Calculated properties

compound & space group & case & method & softest optical mode frequency at q = 0 (negative if unstable) [cm^-1] \\
\hline
Zr2As & I4/mmm & +2% uniaxial strain along [001] & GGA-PBEsol & 96.66 \\